First-principles data

- diamond cubic silicon (space group No. 227), platinum–tin complex (PtSi–SnSi), charge +1, spin 1/2, about Cs symmetry, nucleus: Si with 3 Si at 2.33 to 2.36 Å and 1 Sn at 2.55 Å, 6.22 Å from the atom with the most spin: r2SCAN on HSE06 geometries (remark: the isotropic part lacks core polarization) isotropic HFCC of ²⁹Si -13.6 MHz, axial spin-dipolar term b of the ²⁹Si A-tensor (A∥ = a_iso + 2b) -4.70 MHz